First-principles data

Calculations on a Ga atom (neighbours O at 1.83, 1.83, 1.84 and 1.86 Å; nearest metal In at 2.98 Å; 3.48 Å from the defect) at interstitial H (charge 0; as H on metal; nearest metals Zn at 1.6 Å, Ga at 3.5 Å, Ga at 4.1 Å, Ga at 4.2 Å and In at 4.4 Å) in low-density a-InGaZnO4 model with ρ = 4.75 g·cm⁻³ with LAK on r²SCAN geometries (remark: a learned potential made the glass; the isotropic part lacks core polarization; this form is never the stable one in HSE06) yield an isotropic ⁶⁹Ga hyperfine coupling of -41.2 MHz, a principal ⁶⁹Ga hyperfine value (smallest in size) of -39.0 MHz, a principal ⁶⁹Ga hyperfine value (middle in size) of -41.6 MHz and a principal ⁶⁹Ga hyperfine value (largest in size) of -43.0 MHz.
Calculations on a Ga atom (neighbours O at 1.84, 1.87, 1.90, 2.00 and 2.10 Å; nearest metal Ga at 2.91 Å; 1.99 Å from the defect) at an O vacancy (charge +1; the missing O was bonded to 3 Ga; nearest metals Ga at 1.7 Å, Ga at 2.0 Å, Ga at 2.3 Å, Ga at 3.1 Å and Ga at 3.2 Å) in amorphous Ga2O3 with LAK on r²SCAN geometries (remark: not checked against measurements; a learned potential made the glass; the isotropic part lacks core polarization; this form is never the stable one in HSE06) yield an isotropic ⁶⁹Ga hyperfine coupling of 56.0 MHz, a principal ⁶⁹Ga hyperfine value (smallest in size) of 45.0 MHz, a principal ⁶⁹Ga hyperfine value (middle in size) of 47.0 MHz and a principal ⁶⁹Ga hyperfine value (largest in size) of 75.0 MHz.